Computed values

Crystal & Space group & Functional & Calculated band gap [eV] & measured \\
\hline
beta-TeI & - & r2SCAN+rVV10 & 0.83 & band gap = 0.78 eV (β, single crystal, thermal gap from conductivity, electrical conductivity vs temperature) \\
FeCoSiO4 & Imma, no. 74 & r2SCAN+U & 1.62 & - \\